Simulation summary

formula & symmetry & system & method & remark & smallest-magnitude principal value of the ²⁷Al hyperfine tensor [MHz] & aluminum-27 A-tensor principal value ranked second by magnitude [MHz] & largest-magnitude principal value of the ²⁷Al hyperfine tensor [MHz] \\
\hline
wurtzite AlN & P6_3mc & calcium–boron complex (Ca_Al–B_Al), charge 0, spin 1/2, about Cs symmetry, nucleus: Al with 4 N at 1.82 to 1.91 Å, 1.91 Å from the atom with the most spin, mean of 2 alike & HSE06 & the isotropic part lacks core polarization & -23.5 & -26.9 & -27.7 \\
alpha-Al2O3 & R-3c & Sc on Al's site, charge +1, spin 1/2, about C1 symmetry, nucleus: Al with 6 O at 1.82 to 2.01 Å, 2.01 Å from the atom with the most spin & HSE06 & the isotropic part lacks core polarization & -7.49 & -9.38 & -9.85 \\